First-principles data

Cu3Rb2KP2 (space group R-3m)
functional: DFT (r2SCAN)
orientationally averaged effective hole mass (harmonic average): 1.165 m_0